Calculated properties

the SiCl2I* → SiCl2* + I* step on ruthenium/silicon-terminated CsCl-type RuSi(110) was studied in rev-vdW-DF2 (remark: the saddle has no imaginary mode on a rigid slab), where its Si-I separation at the saddle point for the dissociating bond equals 3.34 Å, its net Bader charge of the adsorbate at the transition state equals -0.05 e and its ΔZPE‡ (forward) equals -0.02 eV.
the reactant complex of the gas-phase ligand exchange Ru(C2H5)Cp(CO)2 + AlH3 → RuH(C2H5)(CO)2 + AlH2Cp (total electron spin 0) was studied in PBE0-D3(BJ)//ωB97X-D3(BJ) (remark: not checked against measurements), where its H − H(separated reactants) at 298 K equals -50.0 kJ mol⁻¹.
Within DFT-HSE06, As on Si's site next to a vacancy of O in alpha-quartz SiO2 (P3221) (net spin 0 μB at charge +1 and 1 μB at charge 0, in a metastable form at charge +1) (remark: such barriers missed their lab check, and real ones can be far lower) is found to have an activation barrier for capture of an electron at charge +1, Marcus model of 0.25 eV, a classical barrier for hole capture at charge state 0 (configuration-coordinate diagram) of 1.97 eV and a non-radiative hole-capture barrier by Marcus theory, starting from charge state 0 of 0.89 eV.
the dissociation of Al(acac)I2* into AlI2* and acac* on Al/Sc-terminated Al3Sc(111) (acac: acetylacetonate) was studied in rev-vdW-DF2 (remark: this method puts whole depositions too far uphill), where its ΔE_r (each adsorbed species calculated separately) equals 0.44 eV.
an isolated pair of neutral Mo and Sn atoms (lowest electronic state found, relative to the separate atoms) was studied in scalar-relativistic ωB97M-V (remark: not checked against measurements), where its interatomic potential energy U(r) at r = 2.4 Å equals -0.918 eV.
SiF3I* dissociation to SiF3* and I* on C54-phase TiSi2(131) with mixed Si/Ti termination (indexed with a < b < c) was studied in RPBE//rev-vdW-DF2, where its forward activation barrier from the adsorbed reactant equals 0.18 eV and its transition-state energy relative to the gas-phase reactant equals 0.16 eV.
Within transition-state theory on HSE06-D3(BJ)//r2SCAN+rVV10, the reaction OH* + Hacac → acac* + H2O (Hacac = acetylacetone (enol)) on amorphous Al2O3 with 7.2 OH per nm² (1.11 nm² cell, gas at 10 Pa) (remark: r2SCAN+rVV10 missed its lab check on sticking probabilities; one patch of a glass that a learned potential made; the slab has a lower form) is found to have an activation energy of the reaction from the adsorbed state, from the local Arrhenius slope at 250 °C of 0.64 eV, a log10 of the forward rate constant from the adsorbed state (s⁻¹) at 250 °C of 6.9 and a log10 of the reaction probability per impingement at T = 250 °C of -0.3.
Within PBE0-D3(BJ)/SMD//B3LYP-D4, the hydrolysis of the Si–F bond in Si(SiH3)3–F (a cluster model of halogen-etched silicon) in aqueous solution (associative mechanism, in pure water, 3 extra water molecules treated explicitly) (remark: this method missed its lab check; in ωB97M-V/SMD it lies below a neighboring minimum, so is no barrier from that side) is found to have a relative Gibbs free energy of TS1 (Si-O bond forming and 2 H transfers, 25 °C, separated reactants set to zero) of 68.7 kJ mol⁻¹.
gaseous CF3CH2I⁺ (doublet, cation of: 1,1,1-trifluoro-2-iodoethane) was studied in ωB97X-D3(BJ), where its Hirshfeld spin population on the C atom not bonded to H equals 0.00, its Hirshfeld spin population of the CH2 fragment equals 0.05 and its Hirshfeld atomic spin population of iodine equals 0.94.
Within DFT-PBEsol, C on As's site in zinc-blende AlAs (F-43m) (charge -1) is found to have a radial distance R of the 4 nearest Al atoms from C of 2.02 Å and a spring constant along the C–Al axis for each of the 4 nearest Al atoms of 6.7 eV/Å².
Within HSE06-D3(BJ) on r2SCAN+rVV10 geometries, a parallel heterobilayer of ZrS2 on GaSe with AbbA CaB stacking (stacking sequence read from the bottom up, capital letters denote anions, lattice-matched by strain) (remark: not checked against measurements; sensitive to the layer spacing, which this method didn't relax) is found to have a total-energy difference E_tot − E_tot(AbbA BcA) of 16.60 meV per unit cell.
Within r2SCAN on r2SCAN+rVV10 geometries, the reaction Sn-O + HF → Sn-F + H-O of one molecule with one Sn-O bond in amorphous SnO2 (lowest found in a search over such bonds) (remark: the same calculation in r2SCAN+rVV10 missed its lab check on reaction energies; a learned potential made the glass; the search is unsure in glasses with a metal; the attacked bond doesn't fully break) is found to have an overall reaction energy from the free gas molecule and guest-free glass to the product (negative if downhill) of -1.65 eV.
the gas-phase dissociative electron attachment e⁻ + CF3CH2CH3 → CF3CH2CH2⁻ + H (parent molecule: 1,1,1-trifluoropropane) was studied in r2SCAN-D4//ωB97X-D3(BJ) (remark: not checked against measurements), where its thermochemical onset at 0 K equals 3.74 eV.
Within PBE0-D3(BJ)//ωB97X-D3(BJ), the addition channel of the gas-phase MoO2Br2 + H2 reaction leading to MoH(O)(OH)Br2 (remark: not checked against measurements) is found to have a molar reaction enthalpy Δ_rH at T = 298 K of 39.1 kJ mol⁻¹.
Within r2SCAN+rVV10, the reaction BH2* → BH* + H* (decomposition of an adsorbed fragment; the group's H moves to a surface Si atom that is two bonds from its site) at two neighbouring top atoms (Si-BH2 and bare Si) on otherwise H-covered 4H-SiC(0001) (0.98 nm² cell) is found to have a ΔZPE‡ of -0.07 eV and a ZPE correction to the reaction energy of -0.05 eV.
Within rev-vdW-DF2, CH3NCH2 adsorbed on the Mo (110) facet is found to have a shortest C-Mo distance (adsorbate C, surface Mo) of 2.29 Å, a shortest H-Mo distance (adsorbate H, surface Mo) of 2.04 Å, a shortest N-Mo distance (adsorbate N, surface Mo) of 2.11 Å, a maximum C-H bond length within the adsorbate of 1.16 Å and a maximum C-N bond length within the adsorbate of 1.47 Å.